compound & symmetry & functional & E$_f$ [eV per atom] & measured \\
\hline
Ag$_4$Pd$_4$Au$_2$Po$_4$Te$_7$ & C2/m, monoclinic & DFT (r2SCAN) & -0.12 & - \\
BaSeF & C2/m, monoclinic & DFT (r2SCAN) & -2.83 & - \\
Nb$_2$GeSi$_2$As & P4mm, tetragonal & DFT (PBEsol) & -0.59 & - \\
TmMgS$_2$ & Fd$\bar{3}$m, cubic & DFT (r2SCAN) & -1.83 & - \\
Nb5C4O & R-3m & DFT (r2SCAN) & -0.88 & - \\
CaB$_2$O$_4$ & C2/c, monoclinic & DFT (r2SCAN) & -2.91 & CaB2O4 (Pbcn): formation enthalpy = -2027.1 kJ/mol (298 K) \\
Hg$_2$In$_4$Bi & P$\bar{1}$, triclinic & DFT (r2SCAN) & 0.01 & - \\
CaLu$_2$O$_4$ & Pnma, orthorhombic & DFT (r2SCAN) & -3.65 & - \\
Na3Pt2 & R-3c & DFT (r2SCAN) & -0.23 & - \\
Cs$_2$KBi & P6$_3$/mmc, hexagonal & HSE06+D3 & -0.48 & - \\
BaInSbF & P4/nmm, tetragonal & r2SCAN+rVV10 & -1.90 & - \\
CsRbMgCd2Te4 & P212121 & r2SCAN+rVV10 & -0.90 & - \\